First-principles data

Calculations on the SnWV(101) surface [I4/mmm] (d_slab = 9.4 Å) with DFT-HSE06 yield a work function φ of 3.8 eV. With TM, we obtain for Br at the Se position in a sheet of ZnSnSSe (x_Br = 25%) (remark: doubtful) a work function φ of 4.8 eV. Calculations on Bi₂S₂Se [Immm] with TM (remark: doubtful: it includes the strain energy of another functional's geometry) yield a formation energy per atom of -0.4 eV atom⁻¹. Calculations on NiMnSrAs₂ [I4̄m2] with DFT-PBEsol yield a magnetization M of 0.6 μB/atom.